Computed values

| formula | space group | system | method | remark | result | lab value |
|---|---|---|---|---|---|---|
| InAl2N3 | I-4m2, tetragonal | under 20 GPa | HSE06 | - | calculated band gap 3.5 eV | - |
| Mg3Hg4S5Se2 | R3m, rhombohedral | - | MACE-MPA-0 (machine-learned potential) | - | lowest zone-center optical phonon frequency (negative if imaginary) 18.51 cm⁻¹ | - |
| BaMgOPo | P63mc | +3% biaxial strain in the (0001) plane, other dimensions held | HSE06 | - | calculated band gap 2.5 eV | - |
| RbMg4PAs2 | P4/mmm | - | PBEsol | - | bulk modulus K 29 GPa | - |
| Mg4CuZn | I422, tetragonal | - | HSE12 | doubtful | average DOS within approximately ±0.2 eV of the Fermi level 0.247 states/eV per atom | - |
| SnSiGe2 | P-4m2, tetragonal | - | PBEsol | - | calculated band gap 0.0 eV | - |
| BaSrSeSO8 | P3m1, trigonal | - | PBEsol | - | relative permittivity εr (electronic contribution, averaged over directions) 2.602; mean long-wavelength refractive index 1.613; birefringence n∥ − n⊥ relative to the optic axis -0.030 | - |
| Ag2AuSbTe4 | I-42m, tetragonal | - | PBEsol | without LO-TO splitting | highest Γ-point phonon frequency 160 cm⁻¹ | - |
| Ca3PbGa4O10 | P1, triclinic | - | r²SCAN | - | εs 22 | - |
| Y3SeS2F3 | R32, rhombohedral | - | r²SCAN | - | ΔHf -3.3 eV atom⁻¹ | - |
| BSi2P | I-42d, tetragonal | - | r²SCAN | - | length of lattice vector a 4.962 Å; unit cell dimension c 9.856 Å; calculated density 2.681 g/cm³; ⟨dNN⟩ 2.083 Å; minimum first-shell distance around P 2.291 Å; longest P–neighbour distance in the first coordination sphere 2.291 Å | - |
| HfAu2 | P6/mmm | - | r²SCAN+SOC | - | cell volume per atom 18 Å3/atom | - |
| CdHg4SSe4 | I-4m2, tetragonal | - | HSE06 | - | calculated Eg^dir 0.199 eV | - |
| Sc4La3GaO12 | P-1, triclinic | - | MACE-MPA-0 (machine-learned potential) | without LO-TO splitting | highest Γ-point phonon frequency 666 cm⁻¹ | - |
| Hf2Ti2CN | Cmmm | - | r²SCAN | - | cell volume per atom 14 Å3/atom | - |
| MgTlAlSeTe3 | P1, triclinic | - | r²SCAN | - | reciprocal of the direction-averaged inverse hole effective mass 0.819 mₑ | - |
| B2NP | P-4m2, tetragonal | - | LDA | - | reciprocal of the direction-averaged inverse hole effective mass 0.257 mₑ | - |
| Cu2Co2PtNi | P4/mmm, tetragonal | -1% isotropic strain within the (001) plane | r²SCAN+SOC | - | total magnetic moment per atom 0.7 μ_B/atom | - |
| B20 CoSi | - | under uniaxial strain of +3% in the [111] direction, other dimensions fixed | HSE06 | - | energy difference ΔE with respect to the unstrained lattice 10.74 meV/atom; uniaxial stress (+ tensile, − compressive) 11.10 GPa | - |
| Zr2S | P-3m1 | - | PBEsol | - | stiffness matrix element C13 96.24 GPa; stiffness matrix element C33 224.2 GPa; stiffness matrix element C44 60.83 GPa; νH 0.339; longitudinal sound velocity vl (polycrystalline) 5.592 km s⁻¹; polycrystalline transverse sound velocity 2.759 km s⁻¹ | - |
| PbGeSi2O8 | Immm, orthorhombic | - | PBEsol | - | ΔHf -1.9 eV atom⁻¹ | - |
| BaZnOSe | P3m1, trigonal | - | PET-MAD-S 1.6 (machine-learned potential) | - | G_VRH 23.42 GPa; VRH-averaged elastic modulus E 61.67 GPa; stiffness matrix element C11 99.52 GPa; stiffness matrix element C12 44.79 GPa; stiffness matrix element C13 37.73 GPa; stiffness matrix element C33 73.00 GPa | - |
| In3Ga2P2As3 | C2 | - | r²SCAN | - | me* 0.05 mₑ | - |
| Cd2STe | P3m1, trigonal | - | r²SCAN | - | cell volume per atom 30 Å3/atom | - |
| InAlPSb | P3m1, trigonal | - | PET-OMat-S (machine-learned potential) | - | cell volume per atom 28 Å3/atom | - |
| K2NiF4-type Ca2SiO4 | I4/mmm, tetragonal | - | r²SCAN | - | length of lattice vector a 3.570 Å; unit cell dimension c 11.68 Å; calculated density 3.842 g/cm³; ⟨dNN⟩ 1.945 Å | a = 3.564, c = 11.66 Å (K2NiF4 type, synthesized at 22-26 GPa, powder X-ray diffraction); Ca2SiO4 (orthorhombic): density 2.97 g/cm³ (second of two orthorhombic forms listed) |
| SrGeF6 | R-3m, rhombohedral | - | PBEsol+U | - | calculated Eg^dir 5.619 eV | - |
| Pd3Si | Pm-3m, cubic | - | HSE06 | - | bulk modulus K 194 GPa | - |
| Mg4ZnCdSe6 | C2/m, monoclinic | - | WC | - | ΔHf -1.0 eV atom⁻¹ | - |
| AlB4As5 | R3m, rhombohedral | - | PET-OMat-S (machine-learned potential) | - | cell volume per atom 16 Å3/atom | - |
| AuAg4 | I4/m, tetragonal | - | HSE06 | without LO-TO splitting | highest Γ-point phonon frequency 143 cm⁻¹ | - |
| Cu2InAlS4 | I-42m | -1.5% uniaxial strain along [001] | HSE06 | without LO-TO splitting | highest Γ-point phonon frequency 453 cm⁻¹ | - |